Computed values

* Ca2Rh3Ni (space group R-3m), Co substituting for Ni, 1 in 4: AM05 electronic density of states near the Fermi level (within about 0.4 eV) 1.037 states/eV per atom, degree of spin polarisation around EF -9.68 %, total spin moment per cell 1.268 Bohr magnetons, maximum local spin moment 1.120 Bohr magnetons
* Pt8Ti (space group No. 139), Au_Pt defect (next to 11 Pt and 1 Ti), 6.25% Au doping: HSE electronic density of states near the Fermi level (within about 0.4 eV) 0.630 states/eV per atom
* BFe6Ga2 (space group No. 157), V_Ga⁰ defect, supercell of 27 atoms: HISS electronic density of states near the Fermi level (within about 0.4 eV) 0.196 states/eV per atom, degree of spin polarisation around EF -34.78 %, maximum local spin moment 3.152 Bohr magnetons
* TiCu4 (space group I4/m), Mo substituting for Ti, 1 in 6: HSE electronic density of states near the Fermi level (within about 0.4 eV) 0.419 states/eV per atom
* NTiZr (space group No. 12): DFT-LDA electronic density of states near the Fermi level (within about 0.4 eV) 0.792 states/eV per atom
* Ti2WMoS8 (space group Pmm2), neutral S vacancy (next to 2 Mo and 1 Ti), 24-atom cell: r2SCAN+SOC electronic density of states near the Fermi level (within about 0.4 eV) 0.409 states/eV per atom
* Ta2CrMn3 (space group R-3m), V substituting for Ta, 1 in 8: r²SCAN (remark: doubtful) electronic density of states near the Fermi level (within about 0.4 eV) 0.752 states/eV per atom, degree of spin polarisation around EF 25.88 %, total spin moment per cell 18.39 Bohr magnetons, maximum local spin moment 2.353 Bohr magnetons
* D88 pentatitanium trisilicide, Lu_Ti defect (8-fold site), on 1 of 20 sublattice sites: r²SCAN electronic density of states near the Fermi level (within about 0.4 eV) 0.654 states/eV per atom
* Ca2Ru2O7 (space group I41/amd): rev-vdW-DF2 electronic density of states near the Fermi level (within about 0.4 eV) 0.653 states/eV per atom
* FeMoV6 (space group No. 200): GGA-PBEsol electronic density of states near the Fermi level (within about 0.4 eV) 1.093 states/eV per atom
* Al4PdPt3Sr2 (space group No. 115), Pt_Al⁰ defect (site 1 of 3), supercell of 30 atoms: HSE electronic density of states near the Fermi level (within about 0.4 eV) 0.367 states/eV per atom
* Al3AuSc2 (space group No. 166), In_Au defect, on 1 of 8 sublattice sites: r²SCAN electronic density of states near the Fermi level (within about 0.4 eV) 0.644 states/eV per atom
* AuFeHfSi2 (space group No. 119): r²SCAN electronic density of states near the Fermi level (within about 0.4 eV) 0.505 states/eV per atom
* Cu5PtSc6 (space group No. 65), H_i⁰ defect, supercell of 36 atoms: HSE03 electronic density of states near the Fermi level (within about 0.4 eV) 0.539 states/eV per atom
* Ti2PdN (space group R-3m): HSE (remark: doubtful: the average over energy may be far from the value at the Fermi level itself, and can even change the other way) electronic density of states near the Fermi level (within about 0.4 eV) 0.447 states/eV per atom
* GaNNb2 (space group No. 194), Zn_Ga defect, 25% Zn doping: LDA (VWN) electronic density of states near the Fermi level (within about 0.4 eV) 0.487 states/eV per atom